Computed values

monoclinic HfO2 (#14), Sn-Al pair (SnHf–AlHf), charge 0, spin 1/2, about C1 symmetry, nucleus: O with 1 Al at 2.11 Å, 1 Hf at 2.28 Å and 1 Sn at 2.28 Å, with the most spin; PBEsol on HSE06 geometries (remark: a lower, rearranged state exists); isotropic hyperfine parameter a for ¹⁷O: -22.8 MHz; ¹⁷O anisotropic hfi parameter (A∥ − a)/2: -86.7 MHz; oxygen-17 quadrupole coupling constant (QCC): -8.05 MHz; Voronoi spin population of the atom: 0.602 electrons